| formula | system | functional | remark | result |
|---|---|---|---|---|
| the reaction SiFI2* → SiI2* + F* on Ni-terminated δ-Ni2Si(100) (axes b < a < c) | - | optB88-vdW//rev-vdW-DF2 | not checked against measurements; a bond is so stretched that an adsorbate may be little more than its pieces | reaction energy (each species adsorbed separately) 0.53 eV |
| bare MgO(100) slab | etch step HCl(g) → Cl (on 1 Mg) + H (on 1 O) (HCl splitting its H-Cl bond, starting over Mg and O), 1.41 nm² cell | rev-vdW-DF2//r²SCAN+rVV10 | not checked against measurements | reaction energy (from the separated reactants to the product) -1.15 eV |
| NH2(ads) → NH(ads) + H(ads) on Al-terminated θ-phase CuAl2(001) | - | rev-vdW-DF2 | not checked against measurements | reaction energy (each species adsorbed separately) -0.17 eV |
| surface reaction SiClF_ads → SiCl_ads + F_ads on NiSi(010) terminated by both Ni and Si atoms (axis convention b < a < c) | - | optB88-vdW//rev-vdW-DF2 | not checked against measurements | reaction energy (each species adsorbed separately) -0.27 eV |
| amorphous Si3N4 with 4.3 NH2 and 4.3 NH per nm² | reaction N-H* + Hf(NMe2)4 → N-Hf(NMe2)3* + HNMe2 (Hf(NMe2)4 = tetrakis(dimethylamido)hafnium) at a full inhibitor layer of butyltrihydroxysilane (bound by Si(nBu)(OH)3 + NH2* → SiC4H11O3* + NH3; 3.4 per nm²), less one molecule per cell,, 1.16 nm² cell | ωB97M-V//r²SCAN+rVV10 | not checked against measurements; its edge-sharing tetrahedra may be unusually reactive; one patch of a glass that a learned potential made; the reference layer relaxed to a lower form; the separated products may be too high; the slab has a lower form | reaction energy (from the separated reactants to the separated products) -0.41 eV |
| amorphous SiO2 with 4.1 OH/nm² | reaction O-H* + Ru(EtCp)2 → O-Ru(EtCp)* + EtCpH (Ru(EtCp)2 = bis(ethylcyclopentadienyl)ruthenium) at a full inhibitor layer of pivalic acid (bound by tBuCOOH + OH* → C5H9O2* + H2O; 2.8 per nm²), less one molecule per cell,, 1.45 nm² cell | HSE06-D3(BJ)//r²SCAN+rVV10 | not checked against measurements; one patch of a glass that a learned potential made; the slab has a lower form | reaction energy (from the separated reactants to the adsorbed products) 0.72 eV |
| hydrogen-terminated Si(110) surface | reaction Cl(g) + H* → HCl(g) (abstraction by a radical) at a surface Si atom, 1.25 nm² cell | r²SCAN+rVV10 | not checked against measurements | reaction energy (from the separated reactants to the separated products) -1.12 eV; reaction energy (from the separated reactants to the adsorbed products, before desorption) -1.33 eV; desorption energy of the gaseous product 0.22 eV |
| bare ruthenium(0001) | reaction TiBr4 → TiBr3* + Br*, 1.01 nm² cell | RPBE//r²SCAN+rVV10 | not checked against measurements; other bonds change too | reaction energy (from the separated reactants to the adsorbed products) -1.83 eV |